compound; symmetry; theory; result
YSc2Zr; Amm2; r2SCAN meta-GGA; "ε″ (interband, 0.5 eV) 41; ε″ (interband, 0.75 eV) 35; ε″ (interband, 1 eV) 30; ε″ (interband, 1.25 eV) 25; ε″ (interband, 1.5 eV) 25; ε″ (interband, 2 eV) 26"
Ti6PdPt; Pm-3; r2SCAN meta-GGA; "ε″ (interband, 3 eV) 11; ε″ (interband, 5 eV) 9.7"
Ti4CuAlC2; P-6m2; r2SCAN meta-GGA; "ε″ (interband, 3 eV) 14; ε″ (interband, 5 eV) 9.9"
Zr5Ga; P4/mmm; r2SCAN meta-GGA; "ε″ (interband, 0.5 eV) 80; ε″ (interband, 0.75 eV) 55; ε″ (interband, 1 eV) 39; ε″ (interband, 1.25 eV) 32; ε″ (interband, 1.5 eV) 27; ε″ (interband, 2 eV) 20"